Calculated properties

WC predicts that Y$_{6}$Si$_{3}$Te$_{2}$S (C2/m, No. 12) (remark: doubtful: it includes the strain energy of another functional's geometry) has a mixing enthalpy with respect to P4/mmm Y$_{2}$SiTe and P4/mmm Y$_{2}$SiS of 3.888 meV/atom.